When ordered SrMo0.5W0.5O4 (space group I-4) is calculated with PET-OMat-S (machine-learned potential), the Hill shear modulus is 28.92 GPa, the E_Hill is 75.21 GPa, the highest Γ-point phonon frequency of the simulation cell is 865.9 cm⁻¹, the energy relative to the composition-weighted average of SrWO4 and SrMoO4 in their I41/a forms is 0.501 meV/atom, the Poisson's ratio (Hill) is 0.300 and the aggregate compressional wave velocity V_P is 4.376 km s⁻¹.
When RuWCN (space group Pmn2_1) is calculated with PET-OMAD-S (machine-learned potential) (remark: doubtful: the cell is unstable against strain in DFT), the Hill shear modulus is 94.25 GPa, the E_Hill is 256.3 GPa, the Poisson's ratio (Hill) is 0.359, the aggregate compressional wave velocity V_P is 5.816 km s⁻¹, the S-wave velocity of the polycrystalline material is 2.724 km s⁻¹ and the θ_D^el is 421.5 K.
We ran SevenNet-l3i5 (machine-learned potential) on SrCaCl2Br2 (space group P-1) and found that its Hill shear modulus is 9.05 GPa, its E_Hill is 23.46 GPa, its highest Γ-point phonon frequency of the simulation cell is 210.2 cm⁻¹, its energy relative to the composition-weighted average of SrClBr and CaClBr in their P21/m forms is 3.323 meV/atom, its Poisson's ratio (Hill) is 0.296 and its aggregate compressional wave velocity V_P is 3.167 km s⁻¹.
We ran PET-OMAD-S (machine-learned potential) on TaMoCuPt (space group Pmmm) and found that its Hill shear modulus is 87.08 GPa, its E_Hill is 231.7 GPa, its Poisson's ratio (Hill) is 0.331, its aggregate compressional wave velocity V_P is 4.761 km s⁻¹, its S-wave velocity of the polycrystalline material is 2.395 km s⁻¹ and its θ_D^el is 326.8 K.
When LiFeF6 (space group R-3) is calculated with PET-OMat-S (machine-learned potential), the Hill shear modulus is 16.46 GPa, the E_Hill is 39.47 GPa, the C11 is 41.26 GPa, the C12 is 2.71 GPa, the C13 is 16.16 GPa and the C33 is 50.36 GPa.
We ran vdW-DF3-opt2 on MgLa3O (space group Pm-3m) and found that its Hill shear modulus is 33.64 GPa, its E_Hill is 84.97 GPa, its C11 is 106.5 GPa, its C12 is 36.34 GPa, its C44 is 32.71 GPa and its Poisson's ratio (Hill) is 0.263.
When Zn5SSe3Te (space group Imm2) is calculated with Stillinger-Weber (force field), the Hill shear modulus is 31.52 GPa, the E_Hill is 83.23 GPa, the Poisson's ratio (Hill) is 0.320, the aggregate compressional wave velocity V_P is 4.822 km s⁻¹, the S-wave velocity of the polycrystalline material is 2.481 km s⁻¹ and the θ_D^el is 288.9 K.
We ran EAM (force field) on WPtAu (space group P4/nmm) (remark: doubtful: it relaxed to a cell whose proportions differ from the given one's by over 8%) and found that its Hill shear modulus is 23.52 GPa, its E_Hill is 67.30 GPa, its C11 is 207.7 GPa, its C12 is 117.7 GPa, its C13 is 159.9 GPa and its C33 is 166.4 GPa.
When TiRh4Zn2Ga (space group P4/mmm) is calculated with PET-OMat-S (machine-learned potential), the Hill shear modulus is 82.37 GPa, the E_Hill is 215.0 GPa, the C11 is 297.8 GPa, the C12 is 112.7 GPa, the C13 is 139.8 GPa and the C33 is 276.5 GPa.
We ran PET-MAD-S 1.6 (machine-learned potential) on Ti2Ru3Bi2 (space group R3m) and found that its Hill shear modulus is 66.28 GPa, its E_Hill is 175.8 GPa, its C11 is 264.1 GPa, its C12 is 127.5 GPa, its C13 is 120.9 GPa and its C33 is 247.7 GPa.
When ordered Sc0.2Al0.8N (space group I4/m) is calculated with PET-MAD-S 1.6 (machine-learned potential), the Hill shear modulus is 198.2 GPa, the E_Hill is 466.1 GPa, the C11 is 483.6 GPa, the C12 is 113.3 GPa, the C13 is 141.7 GPa and the C33 is 400.8 GPa.
We ran rVV10 on ordered AgAuTe0.5Se0.5 (space group Cmm2) and found that its Hill shear modulus is 11.14 GPa, its E_Hill is 29.51 GPa, its highest Γ-point phonon frequency of the simulation cell is 204.4 cm⁻¹, its Poisson's ratio (Hill) is 0.325, its aggregate compressional wave velocity V_P is 2.248 km s⁻¹ and its S-wave velocity of the polycrystalline material is 1.145 km s⁻¹.
We ran PET-OMAD-S (machine-learned potential) on In3GaAl2Sb6 (space group Pmm2) and found that its Hill shear modulus is 23.48 GPa, its E_Hill is 59.98 GPa, its Poisson's ratio (Hill) is 0.277, its Vickers hardness H_V from an empirical formula is 3.546 GPa, its aggregate compressional wave velocity V_P is 3.812 km s⁻¹ and its S-wave velocity of the polycrystalline material is 2.117 km s⁻¹.
We ran PET-OMat-S+D3(BJ) (machine-learned potential) on ordered Mg0.5Cd0.5Se0.5S0.5 (space group Pc) and found that its Hill shear modulus is 15.03 GPa, its E_Hill is 40.54 GPa, its highest Γ-point phonon frequency of the simulation cell is 343.8 cm⁻¹, its energy relative to the composition-weighted average of MgCdSe2 and MgCdS2 in their Pc forms is 24.58 meV/atom, its Poisson's ratio (Hill) is 0.348 and its aggregate compressional wave velocity V_P is 3.913 km s⁻¹.
We ran PET-OMat-S (machine-learned potential) on Zr5Ni3 (space group P4/mmm) and found that its Hill shear modulus is 32.84 GPa, its E_Hill is 89.83 GPa, its C11 is 167.4 GPa, its C12 is 85.36 GPa, its C13 is 94.52 GPa and its C33 is 138.0 GPa.
When Mn6SSe2Te3 (space group Pm) is calculated with MACE-MPA-0 (machine-learned potential) (remark: not the ground state), the Hill shear modulus is 14.73 GPa, the E_Hill is 39.32 GPa, the Poisson's ratio (Hill) is 0.335, the aggregate compressional wave velocity V_P is 3.708 km s⁻¹, the S-wave velocity of the polycrystalline material is 1.847 km s⁻¹ and the θ_D^el is 201.0 K.
When Na2AsInTe4 (space group P2/m) is calculated with GGA-PBEsol, the Hill shear modulus is 17.77 GPa, the E_Hill is 45.32 GPa, the Poisson's ratio (Hill) is 0.275, the aggregate compressional wave velocity V_P is 3.260 km s⁻¹, the S-wave velocity of the polycrystalline material is 1.815 km s⁻¹ and the θ_D^el is 196.5 K.
When CdSc2Ag (space group P4/mmm) is calculated with PET-OMat-S (machine-learned potential), the Hill shear modulus is 30.89 GPa, the E_Hill is 80.85 GPa, the C11 is 95.03 GPa, the C12 is 58.90 GPa, the C13 is 59.80 GPa and the C33 is 87.82 GPa.
When IrRh2Zn (space group Cmmm) is calculated with MACE-MPA-0 (machine-learned potential), the Hill shear modulus is 106.0 GPa, the E_Hill is 278.1 GPa, the Poisson's ratio (Hill) is 0.311, the aggregate compressional wave velocity V_P is 5.343 km s⁻¹, the S-wave velocity of the polycrystalline material is 2.796 km s⁻¹ and the θ_D^el is 384.6 K.
When ordered Mo0.5W2.5Co (space group P-4m2) is calculated with SevenNet-0 (machine-learned potential), the Hill shear modulus is 83.07 GPa, the E_Hill is 230.4 GPa, the highest Γ-point phonon frequency of the simulation cell is 301.7 cm⁻¹, the energy relative to the composition-weighted average of Mo3Co and W3Co in their Pm-3n forms is -14.41 meV/atom, the Poisson's ratio (Hill) is 0.387 and the aggregate compressional wave velocity V_P is 5.332 km s⁻¹.
We ran PET-OMat-S (machine-learned potential) on NbAg2Au2 (space group Cm) and found that its Hill shear modulus is 31.04 GPa, its E_Hill is 86.19 GPa, its highest Γ-point phonon frequency of the simulation cell is 169.8 cm⁻¹, its energy relative to the composition-weighted average of NbAu4 and NbAg4 in their I4/m forms is -45.37 meV/atom, its Poisson's ratio (Hill) is 0.389 and its aggregate compressional wave velocity V_P is 3.602 km s⁻¹.
We ran MACE-MPA-0 (machine-learned potential) on NiPtAl2 (space group I-4m2) and found that its Hill shear modulus is 30.59 GPa, its E_Hill is 86.80 GPa, its C11 is 211.3 GPa, its C12 is 209.7 GPa, its C13 is 124.2 GPa and its C33 is 265.9 GPa.
We ran PBEsol+D3(BJ) on GeBiTe3 (space group R-3) and found that its Hill shear modulus is 21.49 GPa, its E_Hill is 54.53 GPa, its C11 is 73.17 GPa, its C12 is 21.94 GPa, its C13 is 28.32 GPa and its C33 is 52.73 GPa.
We ran PET-OMat-S (machine-learned potential) on HgAl2Se2Te2 (space group C2) and found that its Hill shear modulus is 16.97 GPa, its E_Hill is 42.47 GPa, its Poisson's ratio (Hill) is 0.251, its aggregate compressional wave velocity V_P is 3.132 km s⁻¹, its S-wave velocity of the polycrystalline material is 1.805 km s⁻¹ and its θ_D^el is 191.2 K.
We ran rVV10 on AuInTe2 (space group P1) and found that its Hill shear modulus is 9.68 GPa, its E_Hill is 25.93 GPa, its highest Γ-point phonon frequency of the simulation cell is 163.7 cm⁻¹ and its Poisson's ratio (Hill) is 0.340.
When Cd3Mg3S2Se4 (space group P3m1) is calculated with PET-OMat-S (machine-learned potential), the Hill shear modulus is 16.06 GPa, the E_Hill is 43.25 GPa, the C11 is 70.02 GPa, the C12 is 39.18 GPa, the C13 is 32.74 GPa and the C33 is 74.29 GPa.
When SrAl2C2 (space group P-3m1) is calculated with PET-MAD-S 1.6 (machine-learned potential), the Hill shear modulus is 102.3 GPa, the E_Hill is 236.3 GPa, the C11 is 261.5 GPa, the C12 is 44.09 GPa, the C13 is 47.61 GPa and the C33 is 227.5 GPa.
When W3VN4 (space group P3m1) is calculated with PET-OMat-S (machine-learned potential), the Hill shear modulus is 56.06 GPa, the E_Hill is 157.7 GPa, the C11 is 336.3 GPa, the C12 is 210.7 GPa, the C13 is 235.1 GPa and the C33 is 576.1 GPa.
When Pb5GeSe6 (space group C2/m) is calculated with GGA-PBEsol, the Hill shear modulus is 31.29 GPa, the E_Hill is 78.66 GPa, the Poisson's ratio (Hill) is 0.257, the aggregate compressional wave velocity V_P is 3.451 km s⁻¹, the S-wave velocity of the polycrystalline material is 1.974 km s⁻¹ and the θ_D^el is 216.9 K.
When KGaH2 (space group Cmcm) is calculated with PET-OMAD-S (machine-learned potential), the Hill shear modulus is 12.11 GPa, the E_Hill is 29.99 GPa, the Poisson's ratio (Hill) is 0.238, the aggregate compressional wave velocity V_P is 3.677 km s⁻¹, the S-wave velocity of the polycrystalline material is 2.157 km s⁻¹ and the θ_D^el is 273.3 K.
We ran EAM (force field) on TaMo2 (space group Cmcm) and found that its Hill shear modulus is 102.1 GPa, its E_Hill is 268.2 GPa, its Poisson's ratio (Hill) is 0.314, its aggregate compressional wave velocity V_P is 5.449 km s⁻¹, its S-wave velocity of the polycrystalline material is 2.839 km s⁻¹ and its θ_D^el is 373.1 K.
When HgZnCdSe3 (space group Cc) is calculated with GGA-PBEsol, the Hill shear modulus is 18.55 GPa, the E_Hill is 50.09 GPa, the highest Γ-point phonon frequency of the simulation cell is 210.7 cm⁻¹, the energy relative to the composition-weighted average of HgZn2Se3 and HgCd2Se3 in their Cc forms is 1.832 meV/atom, the Poisson's ratio (Hill) is 0.350 and the aggregate compressional wave velocity V_P is 3.519 km s⁻¹.